Calculated properties

Within r2SCAN+U, the cesium neptunium oxide CsNp2O7 in Pm, no. 6 is found to have a mean Bader charge (Cs) of 0.91 e, a mean Bader charge (Np) of 2.93 e and a mean Bader charge (O) of -0.97 e. CsTaSiSe5 in P-1, no. 2 was studied in r2SCAN+rVV10, where its mean Bader charge (Cs) equals 0.82 e, its mean Bader charge (Ta) equals 1.95 e, its mean Bader charge (Si) equals 2.20 e and its mean Bader charge (Se) equals -0.99 e. Within r2SCAN+rVV10, TaMoSe2S2 in P-6m2 is found to have a mean Bader charge (Ta) of 1.85 e, a mean Bader charge (Mo) of 1.07 e, a mean Bader charge (Se) of -0.51 e and a mean Bader charge (S) of -0.95 e. C7H14BiNO2S2 in P2_1, no. 4 was studied in r2SCAN+rVV10, where its mean Bader charge (N) equals -1.11 e, its mean Bader charge (H) equals 0.04 e, its mean Bader charge (Bi) equals 1.50 e, its mean Bader charge (C) equals 0.34 e, its mean Bader charge (O) equals -1.26 e and its mean Bader charge (S) equals -0.45 e. K2ZrWN4 in I-4 was studied in r2SCAN, where its mean Bader charge (K) equals 0.82 e, its mean Bader charge (Zr) equals 2.30 e, its mean Bader charge (W) equals 2.46 e and its mean Bader charge (N) equals -1.60 e. Within r2SCAN, rubidium pentahydrogen diphosphate (RbH5P2O8) in C2/c, no. 15 is found to have a mean Bader charge (Rb) of 0.92 e, a mean Bader charge (H) of 0.67 e, a mean Bader charge (P) of 3.88 e and a mean Bader charge (O) of -1.50 e. Within r2SCAN, the Tb-Mg-Co compound TbMgCo4 in F-43m, no. 216 is found to have a mean Bader charge (Tb) of 1.30 e, a mean Bader charge (Mg) of 1.54 e and a mean Bader charge (Co) of -0.71 e. Within r2SCAN, the magnesium tin nitride Mg2SnN in R-3m, no. 166 is found to have a mean Bader charge (Mg) of 1.66 e, a mean Bader charge (Sn) of -0.81 e and a mean Bader charge (N) of -2.50 e. Rb2PtCl4F2 in I4/mmm was studied in r2SCAN+rVV10, where its mean Bader charge (Rb) equals 0.88 e, its mean Bader charge (Pt) equals 1.38 e, its mean Bader charge (Cl) equals -0.47 e and its mean Bader charge (F) equals -0.64 e. Within r2SCAN, the Sc-Mg-Cu compound Sc2MgCu2 in P4/mbm, no. 127 is found to have a mean Bader charge (Sc) of 1.46 e, a mean Bader charge (Mg) of 1.22 e and a mean Bader charge (Cu) of -2.07 e. PtH2Cl6 in C2/c, no. 15 was studied in r2SCAN+rVV10, where its mean Bader charge (Pt) equals 1.05 e, its mean Bader charge (H) equals 0.36 e and its mean Bader charge (Cl) equals -0.29 e. Within r2SCAN, Ti2Fe2IrPdAl2 in P-4m2, no. 115 is found to have a mean Bader charge (Ti) of 1.45 e, a mean Bader charge (Fe) of -0.76 e, a mean Bader charge (Ir) of -2.89 e, a mean Bader charge (Pd) of -2.04 e and a mean Bader charge (Al) of 1.78 e. Rb2TlNpF8 in I-4m2 was studied in r2SCAN+U, where its mean Bader charge (Rb) equals 0.92 e, its mean Bader charge (Tl) equals 0.93 e, its mean Bader charge (Np) equals 3.07 e and its mean Bader charge (F) equals -0.73 e. the rhodium niobium silicide Rh2NbSi in P4/mmm, no. 123 was studied in r2SCAN, where its mean Bader charge (Rh) equals -1.01 e, its mean Bader charge (Nb) equals 0.98 e and its mean Bader charge (Si) equals 1.04 e. the lithium palladium gold oxide LiPdAu2O4 in C2/m, no. 12 was studied in r2SCAN, where its mean Bader charge (Li) equals 0.90 e, its mean Bader charge (Pd) equals 1.49 e, its mean Bader charge (Au) equals 0.62 e and its mean Bader charge (O) equals -0.91 e. samarium phosphate (SmPO4) in P2_1/c, no. 14 was studied in r2SCAN, where its mean Bader charge (Sm) equals 2.34 e, its mean Bader charge (P) equals 3.88 e and its mean Bader charge (O) equals -1.55 e. La3NSe3 in C2/m, no. 12 was studied in r2SCAN+rVV10, where its mean Bader charge (La) equals 1.86 e, its mean Bader charge (N) equals -1.69 e and its mean Bader charge (Se) equals -1.30 e. BaFe4O7 in P63/m was studied in r2SCAN+U, where its mean Bader charge (Ba) equals 1.64 e, its mean Bader charge (Fe) equals 1.85 e and its mean Bader charge (O) equals -1.29 e. Within r2SCAN+U, BaLa3Cr3TiO12 in Pmmm, no. 47 is found to have a mean Bader charge (Ba) of 1.56 e, a mean Bader charge (La) of 2.16 e, a mean Bader charge (Cr) of 1.87 e, a mean Bader charge (Ti) of 2.35 e and a mean Bader charge (O) of -1.33 e. the Sr-Sc-Ni compound Sr2ScNi9 in R-3m, no. 166 was studied in r2SCAN, where its mean Bader charge (Sr) equals 1.16 e, its mean Bader charge (Sc) equals 1.67 e and its mean Bader charge (Ni) equals -0.44 e. Within r2SCAN+rVV10, zirconium diselenide (ZrSe2) in P6_3/mmc, no. 194 is found to have a mean Bader charge (Zr) of 1.98 e and a mean Bader charge (Se) of -0.99 e. Within r2SCAN, Sc2RuP in Amm2 is found to have a mean Bader charge (Sc) of 1.54 e, a mean Bader charge (Ru) of -1.56 e and a mean Bader charge (P) of -1.51 e. the sodium ruthenium osmium oxide Na2RuOsO6 in P2_1/c, no. 14 was studied in r2SCAN, where its mean Bader charge (Na) equals 0.89 e, its mean Bader charge (Ru) equals 2.07 e, its mean Bader charge (Os) equals 2.48 e and its mean Bader charge (O) equals -1.05 e. the thallium chromium molybdenum oxide TlCrMo2O8 in Pnma, no. 62 was studied in r2SCAN+U, where its mean Bader charge (Tl) equals 0.85 e, its mean Bader charge (Cr) equals 2.00 e, its mean Bader charge (Mo) equals 2.77 e and its mean Bader charge (O) equals -1.05 e. Within r2SCAN+rVV10, C17H20O in Cc, no. 9 is found to have a mean Bader charge (C) of 0.04 e, a mean Bader charge (H) of 0.02 e and a mean Bader charge (O) of -1.15 e. PdAgAuSn2 in P4/nmm was studied in r2SCAN, where its mean Bader charge (Pd) equals -0.55 e, its mean Bader charge (Ag) equals 0.06 e, its mean Bader charge (Au) equals -0.75 e and its mean Bader charge (Sn) equals 0.62 e. ScTeSe in Cmcm, no. 63 was studied in r2SCAN+rVV10, where its mean Bader charge (Sc) equals 1.74 e, its mean Bader charge (Te) equals -0.49 e and its mean Bader charge (Se) equals -1.25 e. C14H8Cu2N14 in P21/c was studied in r2SCAN+rVV10, where its mean Bader charge (Cu) equals 1.26 e, its mean Bader charge (C) equals 1.20 e, its mean Bader charge (N) equals -1.42 e and its mean Bader charge (H) equals 0.08 e. Cs2H2As2O7 in C2/c, no. 15 was studied in r2SCAN, where its mean Bader charge (Cs) equals 0.91 e, its mean Bader charge (H) equals 0.65 e, its mean Bader charge (As) equals 2.77 e and its mean Bader charge (O) equals -1.24 e. Within r2SCAN+rVV10, the lanthanum plutonium bromide LaPuBr5 in P2_1/m, no. 11 is found to have a mean Bader charge (La) of 1.85 e, a mean Bader charge (Pu) of 1.63 e and a mean Bader charge (Br) of -0.69 e. BaZnOS in P3m1 was studied in r2SCAN, where its mean Bader charge (Ba) equals 1.51 e, its mean Bader charge (Zn) equals 1.02 e, its mean Bader charge (O) equals -1.38 e and its mean Bader charge (S) equals -1.15 e. Within r2SCAN, the palladium aluminum silicide Pd8Al17Si4 in I4_1/a, no. 88 is found to have a mean Bader charge (Pd) of -3.05 e, a mean Bader charge (Al) of 1.56 e and a mean Bader charge (Si) of -0.53 e.